crystal, symmetry, method, number of electrons in occupied 5s states per Sb atom, centre of gravity of the occupied Sb 5s states with respect to the Fermi energy [eV], number of electrons in occupied 5p states per Sb atom, centre of gravity of the occupied Sb 5p states with respect to the Fermi energy [eV], number of electrons in occupied 5s states per Te atom, centre of gravity of the occupied Te 5s states with respect to the Fermi energy [eV]
Sc6BiSb2Te3, "C2/m, #12", r2SCAN+rVV10, 1.6, -10.13, 4.0, -3.22, 1.7, -12.75